Computed values

When Mo on Ga's site in β-Ga2O3 (space group C2/m) (charge +1, spin 1, on the Ga site with 6 O at a mean 2.00 Å, about C1 symmetry, nucleus: Ga with 6 O at 1.92 to 2.08 Å, 3.09 Å from the atom with the most spin) is calculated with HSE06 hybrid DFT (remark: the isotropic part lacks core polarization), the ⁶⁹Ga principal hyperfine coupling constant (smallest in magnitude) is 72.6 MHz, the middle principal value of A(⁶⁹Ga) by magnitude is 72.9 MHz and the gallium-69 hyperfine parameter along the principal axis of strongest coupling is 77.6 MHz. We ran HSE06 hybrid DFT on the manganese–vacancy complex (MnGa–VN) in wurtzite gallium(III) nitride (charge 0, spin 5/2, about Cs symmetry, nucleus: Ga with 4 N at 1.91 to 1.95 Å, 3.16 Å from the atom with the most spin) (remark: the isotropic part lacks core polarization) and found that its ⁶⁹Ga principal hyperfine coupling constant (smallest in magnitude) is 9.08 MHz, its middle principal value of A(⁶⁹Ga) by magnitude is 9.76 MHz and its gallium-69 hyperfine parameter along the principal axis of strongest coupling is 11.4 MHz.